DFT results

[r²SCAN+rVV10] BPSG with an atomic ratio B:P:Si = 3:2:14 (modeled as Si₂₈B₆P₄O₇₅), reaction P=O + H2O → P(OH)-OH of one molecule with one P=O bond, at one 1.46 Å bond picked for a low transition state, with the attacked P bonded to 4 O, and the double bond's O to 1 P, in the product (remark: the glass is a bond-switching model; other bonds change too): net atomic charge on the attacked P (Bader) = 3.74 e, net Bader charge on the double-bond oxygen = -1.44 e, Bader charge on the O atom of the molecule = -1.44 e, Bader charge on the transferred H atom = 0.69 e
[PBEsol] cluster of 3 Ru atoms on Rh(111), not reacted with the substrate (remark: the same calculation in r2SCAN+rVV10 missed its lab check; its magnetic state differs between methods): energy of the heaped or upright form less the flat-lying form = 1.83 eV
[r²SCAN+rVV10//rev-vdW-DF2] the reaction BH2OCH(CH2N(CH3)2)(CH3)* → dmap* + BH2* on Cu(111), dmap: 1-dimethylamino-2-propoxide (remark: the same calculation in rev-vdW-DF2 missed its lab check): energy barrier for the surface reaction from the adsorbed initial state = 1.07 eV, apparent activation barrier, referenced to the gas-phase reactant = 0.01 eV
[r²SCAN] random bcc Mo0.5Nb0.5 alloy: mean Bader partial charge of Mo = -0.36 e, mean Bader partial charge of Nb = 0.36 e
[r²SCAN+rVV10] bare W(110), reaction Mo(NtBu)2(NMe2)2 → Mo(NtBu)2(NMe2)* + NMe2* (Mo(NtBu)2(NMe2)2 = bis(tert-butylimido)bis(dimethylamido)molybdenum) at a full inhibitor layer of butanal (bound by butanal → C4H7O* + ½ H2; 4.0 per nm²), less one molecule per cell,, 1.48 nm² cell (remark: the inhibitors move aside, over an unknown barrier): reacting Mo–N bond distance at the saddle point = 2.81 angstrom, reacting Mo–W bond distance at the saddle point = 4.59 angstrom, reacting N–W bond distance at the saddle point = 2.11 angstrom
[RPBE+D4] interfacial Mn in a coherent heterostructure of Cu(111) and two h-BN layers, one solute atom per 0.66 nm², with BN strained 0.7% and 0.7% to fit a 1:1 surface-cell match at 0° rotation (remark: the same calculation in r2SCAN missed its lab check; an idealized interface, with no sites tried inside the BN): Rice-Wang strengthening energy per solute atom (positive = strengthening, negative = embrittling), solute remaining on the Cu surface = -0.07 eV
[rev-vdW-DF2] ZnCl2 adsorbed on Co(0001) (remark: this method missed its lab check; some starts fell apart, so it may be short-lived): adsorption energy E_ads (negative = bound) = -1.55 eV, formation energy relative to Zn(s), HCl(g) and H₂(g) = -2.34 eV
[HSE06] N adatom on a freestanding h-BN monolayer (remark: the conduction band edge is a weakly bound state; such values missed their lab check): (+/0) donor level below the conduction band = 5.38 eV, (0/−) acceptor level below the conduction band = 3.18 eV
[optB88-vdW//rev-vdW-DF2] the reaction AlH3(N(CH3)3)* → AlH3* + N(CH3)3* on Al-terminated Al3Ti(110) (remark: this method puts whole depositions too far uphill): reaction energy with each species adsorbed separately = -0.14 eV
[LAK on r²SCAN geometries] a-InGaZnO₄, In atom (neighbours O at 2.11, 2.12, 2.12, 2.20, 2.26 and 2.34 Å; nearest metal In at 3.16 Å; 4.02 Å from the defect) at an O vacancy holding two H (charge +1; as one H on metal and a hydroxyl; the missing O was bonded to 1 In and 2 Ga; nearest metals Ga at 2.0 Å, Ga at 2.2 Å, In at 2.3 Å, Zn at 2.9 Å and Zn at 3.0 Å) (remark: not checked against measurements; a learned potential made the glass; it may ionize in a larger cell; the isotropic part lacks core polarization; this form is never the stable one in HSE06): isotropic part of the ¹¹⁵In hyperfine tensor = 133 MHz, principal ¹¹⁵In hyperfine coupling constant of least magnitude = 131 MHz, intermediate-magnitude principal value of the ¹¹⁵In hyperfine tensor = 132 MHz, largest-magnitude eigenvalue of the In-115 hyperfine matrix = 137 MHz
[r²SCAN+rVV10] F_Se in free-standing monolayer InSe (remark: such values missed their lab check): (+/0) donor level above the valence band = 1.31 eV, (+/0) donor level below the conduction band = 0.76 eV, (+1/0) charge transition level relative to the vacuum level = -4.96 eV, (0/−) acceptor level above the valence band = 1.61 eV, (0/−) acceptor level below the conduction band = 0.46 eV, (0/-1) charge transition level relative to the vacuum level = -4.66 eV
[transition-state theory on ωB97M-V//r²SCAN+rVV10] amorphous Si₃N₄ with surface densities of 4.3 NH₂ and 4.3 NH per nm², reaction C2H3O2* + H* → CH4 + CO2* at a full inhibitor layer of acetic acid (bound by AcOH + NH2* → C2H3O2* + NH3; 4.3 per nm²), 1.16 nm² periodic slab model (remark: r2SCAN+rVV10 missed its lab check on layers' densities and losses; its edge-sharing tetrahedra may be unusually reactive; one patch of a glass that a learned potential made; the loss may only thin the layer; the slab has a lower form; with estimated vibrations): base-10 logarithm of the per-site net rate in s⁻¹ at 150 °C, assuming no competing reactions = -34.6, base-10 logarithm of the per-site net rate in s⁻¹ at 250 °C, assuming no competing reactions = -25.5, base-10 logarithm of the per-site net rate in s⁻¹ at 350 °C, assuming no competing reactions = -19.3, base-10 logarithm of the per-site net rate in s⁻¹ at 450 °C, assuming no competing reactions = -14.8